## Mg<sub>2</sub>InSbO<sub>6</sub> [R3, No. 146]
DFT (PBEsol) results
C33: 250.3 GPa
C44: 79.90 GPa
ν (Hill average): 0.282
polycrystalline P-wave velocity: 6.894 km/s
transverse wave speed c<sub>T</sub> in a polycrystalline solid: 3.800 km/s
θ<sub>D</sub> from elastic constants: 562.4 K

## Au2CuSnTe4 [I-42m]
DFT (PBEsol) results
C33: 72.71 GPa
C44: 21.98 GPa
ν (Hill average): 0.385
polycrystalline P-wave velocity: 3.189 km/s
transverse wave speed c<sub>T</sub> in a polycrystalline solid: 1.382 km/s
θ<sub>D</sub> from elastic constants: 150.2 K

## Ba<sub>2</sub>Ag<sub>4</sub>InGe<sub>3</sub> [P-4m2, No. 115]
DFT (PBEsol) results
C33: 92.92 GPa
C44: 34.82 GPa
ν (Hill average): 0.310
polycrystalline P-wave velocity: 3.676 km/s
transverse wave speed c<sub>T</sub> in a polycrystalline solid: 1.928 km/s
θ<sub>D</sub> from elastic constants: 225.6 K

## KLaTi<sub>2</sub>O<sub>6</sub> [P4/mmm, No. 123]
DFT (r2SCAN) results
C33: 353.8 GPa
C44: 106.3 GPa
ν (Hill average): 0.259
polycrystalline P-wave velocity: 8.151 km/s
transverse wave speed c<sub>T</sub> in a polycrystalline solid: 4.652 km/s
θ<sub>D</sub> from elastic constants: 673.0 K